1. In0.1875Ga0.8125As/In0.1875Al0.1875Ga0.625As, pseudomorphic on In0.3125Al0.6875As(001): HSE06+SOC conduction band offset E_c(In0.1875Al0.1875Ga0.625As) − E_c(In0.1875Ga0.8125As) 0.213 eV, valence band offset E_v(In0.1875Ga0.8125As) − E_v(In0.1875Al0.1875Ga0.625As) 0.0998 eV, calculated energy gap of In0.1875Ga0.8125As 0.840 eV, calculated energy gap of In0.1875Al0.1875Ga0.625As 1.15 eV
2. Hg0.375Cd0.125Mg0.5Te/Cd0.875Mg0.125Te, pseudomorphic on CdTe(001): HSE06+SOC conduction band offset E_c(Cd0.875Mg0.125Te) − E_c(Hg0.375Cd0.125Mg0.5Te) 0.158 eV, valence band offset E_v(Hg0.375Cd0.125Mg0.5Te) − E_v(Cd0.875Mg0.125Te) -0.0226 eV, calculated energy gap of Hg0.375Cd0.125Mg0.5Te 1.31 eV, calculated energy gap of Cd0.875Mg0.125Te 1.45 eV
3. Si0.34375Ge0.65625/Si0.65625Ge0.21875Sn0.125 on Ge0.9375Sn0.0625(001): HSE06+SOC conduction band offset E_c(Si0.65625Ge0.21875Sn0.125) − E_c(Si0.34375Ge0.65625) -0.124 eV, valence band offset E_v(Si0.34375Ge0.65625) − E_v(Si0.65625Ge0.21875Sn0.125) 0.141 eV, calculated energy gap of Si0.34375Ge0.65625 0.575 eV, calculated energy gap of Si0.65625Ge0.21875Sn0.125 0.592 eV
4. In0.8125Ga0.1875P/In0.5625Ga0.4375As0.5P0.5 on InP(001): HSE06+SOC conduction band offset E_c(In0.5625Ga0.4375As0.5P0.5) − E_c(In0.8125Ga0.1875P) -0.151 eV, valence band offset E_v(In0.8125Ga0.1875P) − E_v(In0.5625Ga0.4375As0.5P0.5) -0.218 eV, calculated energy gap of In0.8125Ga0.1875P 1.37 eV, calculated energy gap of In0.5625Ga0.4375As0.5P0.5 1.00 eV
5. In0.0625Al0.25Ga0.6875N/GaN, pseudomorphic on GaN(0001): HSE06+SOC conduction band offset E_c(GaN) − E_c(In0.0625Al0.25Ga0.6875N) -0.107 eV, calculated energy gap of In0.0625Al0.25Ga0.6875N 3.47 eV, calculated energy gap of GaN 3.22 eV
6. KTaO3/LaAl0.25Ga0.75O3, pseudomorphic on SrTiO3(001): a dielectric-dependent hybrid+SOC (remark: this method failed a lab check: barrier for electrons) conduction band offset E_c(LaAl0.25Ga0.75O3) − E_c(KTaO3) 2.32 eV
7. In0.25Al0.125Ga0.625As/Al0.375Ga0.625As, pseudomorphic on GaAs(001): HSE06+SOC conduction band offset E_c(Al0.375Ga0.625As) − E_c(In0.25Al0.125Ga0.625As) 0.409 eV, valence band offset E_v(In0.25Al0.125Ga0.625As) − E_v(Al0.375Ga0.625As) 0.248 eV, calculated energy gap of In0.25Al0.125Ga0.625As 1.16 eV, calculated energy gap of Al0.375Ga0.625As 1.81 eV
8. Al0.0625Ga0.9375P0.375Sb0.625/GaP0.25Sb0.75 on InP(001): HSE06+SOC conduction band offset E_c(GaP0.25Sb0.75) − E_c(Al0.0625Ga0.9375P0.375Sb0.625) -0.0433 eV, valence band offset E_v(Al0.0625Ga0.9375P0.375Sb0.625) − E_v(GaP0.25Sb0.75) -0.166 eV, calculated energy gap of Al0.0625Ga0.9375P0.375Sb0.625 1.07 eV, calculated energy gap of GaP0.25Sb0.75 0.858 eV
9. In0.5Ga0.5P/GaAs, pseudomorphic on GaAs(001): HSE06+SOC conduction band offset E_c(GaAs) − E_c(In0.5Ga0.5P) -0.175 eV, valence band offset E_v(In0.5Ga0.5P) − E_v(GaAs) -0.439 eV, calculated energy gap of In0.5Ga0.5P 1.92 eV, calculated energy gap of GaAs 1.30 eV [observed: the interface of GaAs with Ga0.5In0.5P: conduction band offset 0.1 eV (Ga0.5In0.5P's edge is the higher, film, random alloy, type I, approximate, high-pressure photoluminescence); the interface of GaAs with In0.5Ga0.5P: valence band offset 0.29 eV (GaAs's edge is the higher)]
10. Hg0.3125Zn0.25Mg0.4375Se/Hg0.625Cd0.375S, pseudomorphic on InP(001): HSE06+SOC conduction band offset E_c(Hg0.625Cd0.375S) − E_c(Hg0.3125Zn0.25Mg0.4375Se) -0.818 eV, valence band offset E_v(Hg0.3125Zn0.25Mg0.4375Se) − E_v(Hg0.625Cd0.375S) 0.0511 eV, calculated energy gap of Hg0.3125Zn0.25Mg0.4375Se 1.69 eV, calculated energy gap of Hg0.625Cd0.375S 0.926 eV
11. GaAs/In0.0625Al0.9375As, pseudomorphic on GaAs(001): HSE06+SOC conduction band offset E_c(In0.0625Al0.9375As) − E_c(GaAs) 0.116 eV, valence band offset E_v(GaAs) − E_v(In0.0625Al0.9375As) 0.497 eV, calculated energy gap of GaAs 1.30 eV, calculated energy gap of In0.0625Al0.9375As 1.92 eV
12. Si/Si0.03125Ge0.96875 on Si0.375Ge0.625(001): HSE06+SOC conduction band offset E_c(Si0.03125Ge0.96875) − E_c(Si) 0.705 eV, valence band offset E_v(Si) − E_v(Si0.03125Ge0.96875) -0.688 eV, calculated energy gap of Si 0.711 eV, calculated energy gap of Si0.03125Ge0.96875 0.729 eV